First-principles data

| Compound | System | Functional | Remark | Mean effective co-ordination number of tantalum | ⟨d$_{bond}$⟩ of Ta [Å] | Average q$_{Bader}$(Ta) [e] | Mean number of cations bound to N | ⟨d$_{bond}$⟩ of N [Å] | Average q$_{Bader}$(N) [e] |
|---|---|---|---|---|---|---|---|---|---|
| a free-standing (001) film of 6 cation layers cut from polar orthorhombic (Pca21) HfO2 | polar axis c, 1×2 cell, with 2 × (OH⁻ added on the positive face and H⁺ added on the negative face), doped with 1 Ta for Hf and 1 N for O per 52 Å² cell, dopants in the middle layers | r2SCAN+rVV10 | not checked against measurements | 6.8 | 2.060 | 2.94 | 4 | 2.130 | -1.65 |